First-principles data

Compound, Symmetry, Theory, Mean electron mass [m_e]
tetragonal C₈H₂₄MnN₂Se₁₀Sn₄, I4̄, r²SCAN+rVV10, 0.62
orthorhombic Rb₂NaAlP₂ (rubidium sodium aluminum phosphide), Ibam, r²SCAN+rVV10, 0.24
trigonal GaSiAsS, P3m1, r²SCAN+rVV10, 0.48
orthorhombic In₃AsSe₂S, Pmn2₁, r²SCAN+rVV10, 0.13